PBE+U run on V4Ni2O9F3 (Amm2) finished: lattice parameter along the a axis = 9.172 angstrom, lattice parameter b = 6.200 angstrom, c-axis lattice parameter = 6.932 angstrom
LDA run on ordered GeS0.4Se0.6 (R-3m) finished: ΔE_f = -0.4 eV/atom
rSCAN run on La2ScTiO6 (Fm-3m) finished: density of states within about 0.2 eV of the Fermi energy = 0.446 states/eV per atom
PBE run on Cr2CoGa (Fm-3m), under 1.5 GPa finished: net magnetic moment μ = 1.5 μ_B/atom